crystal	space group	theory	result
Al2 Ir3 Nb1	P4/mmm, #123	r²SCAN	elastic constant C11 478 GPa; elastic constant C12 134 GPa; elastic constant C13 180 GPa; elastic constant C33 423 GPa; elastic constant C44 159 GPa; elastic constant C66 125 GPa
Ba2 Cu1 Ir3 Sn4	P4̄m2, #115	r²SCAN	number of electrons in occupied 5p states per Ba atom 6.0; band center ε_5p − E_F of occupied Ba states -13.25 eV; number of electrons in occupied 5d states per Ir atom 8.3; band center ε_5d − E_F of occupied Ir states -2.25 eV; number of electrons in occupied 3d states per Cu atom 9.8; band center ε_3d − E_F of occupied Cu states -3.10 eV
Cr1 Ge1 Ru2	P4/mmm, #123	r²SCAN	unscreened plasma energy of the conduction electrons 2.26 eV; minimum principal-axis bare plasma energy ħω_p,min 1.78 eV; energy of the lowest-lying plasmon 19.64 eV; solar energy absorption of an opaque layer 44 %; luminous transmittance T_lum for a 10 nm thin film 17 %; spectral width of the indefinite-permittivity range 0.00 eV
RaAuAmSe3	Cmcm	r2SCAN+rVV10	Bader volume averaged over Ra sites 30.3 Å^3; Bader volume averaged over Au sites 23.7 Å^3; Bader volume averaged over Am sites 20.7 Å^3; Bader volume averaged over Se sites 31.0 Å^3